DFT results

In3Te(110) surface [P4/mmm, tetragonal], 5.6-Å-thick slab by HSE03 -> calculated band-gap energy 0.00 eV
HfInAgS4 [Imma, orthorhombic], neutral Ag(Hf), 56-atom cell, μ_i = μ_i(pure element) by HSE (remark: doubtful: it includes the strain energy of another functional's geometry) -> formation energy E_f 7.35 eV
MgNi6As4 [P-6m2] by r2SCAN-L -> density of states within about 0.4 eV of the Fermi energy 0.569 states/eV per atom
Mg2Zn3S4Se [Cm], neutral Zn vacancy (next to 3 S and 1 Se), 30-atom cell by r²SCAN (remark: doubtful: the moment doesn't fit the electron count, so bands are partly filled on this k-mesh) -> calculated maximum bandgap in the neighbourhood of the Fermi energy 2.631 eV, calculated HOMO-LUMO gap 0.000 eV
Mo3NbS4Se4 [Cm, monoclinic], atomically thin sheet, layer count 2 by rVV10 -> vacuum work function 5.71 eV
CoNbHfSi2 [C2/m, monoclinic], Ga(Si) (next to 3 Co, 4 Hf, 1 Nb and 1 Si), 1 out of 12 by r2SCAN+SOC (remark: doubtful: it includes the strain energy of another functional's geometry) -> energy of substitution 1.12 eV
WV2TiN2(010) surface [Imm2, orthorhombic], 4.2-Å-thick slab by v2-sregTM -> density of states within about 0.2 eV of the Fermi energy 0.515 states/eV per atom
Sc2IrCo [Fm-3m] by HSE -> calculated band-gap energy 0.00 eV
UIrSn [P-62m], neutral Ir-on-U antisite, 27-atom cell, from the pure elements by r²SCAN (remark: doubtful: it includes the strain energy of another functional's geometry) -> formation energy E_f 2.36 eV
delafossite CoPdO2, Ni(Co), 1 out of 7 by r²SCAN -> density of states within about 0.4 eV of the Fermi energy 0.242 states/eV per atom, DOS spin polarization near E_F 32.26 %, net μ_spin per cell 1.66 Bohr magnetons, max. atomic spin moment m_s 1.315 Bohr magnetons
PtCoRuV [Pmmm, orthorhombic], neutral Vac(Pt), 32-atom cell, μ_i = μ_i(pure element) by r²SCAN -> formation energy E_f 3.53 eV
FeCo2Al3 [P4/mmm], (101) surface, 10.7 Å film by r²SCAN -> total magnetic moment per atom 0.59 Bohr magnetons per atom
Cu2AuSiS4(100) surface [I-42m, tetragonal], 5.4-Å-thick slab by r²SCAN -> density of states within about 0.2 eV of the Fermi energy 0.860 states/eV per atom
Al2AgTi(110) surface [P4mm, tetragonal], 8.4-Å-thick slab by MS-B86bl (remark: doubtful: it includes the strain energy of another functional's geometry) -> surface formation energy 1.27 J/m²
ZrNi2Sn [P63/mmc], (10-10) surface, 7.3 Å film by r²SCAN -> average nearest-neighbor distance ⟨d_NN⟩ 2.452 Å, slab thickness between the outermost nuclei 5.700 Å, minimum nearest-neighbour distance 2.291 Å
AlMn [Pm-3m, cubic] by PBEsol+DMFT -> maximum long-time d-shell magnetic moment in the paramagnetic phase 2.488 Bohr magnetons, maximum instantaneous local moment of a d shell 2.917 Bohr magnetons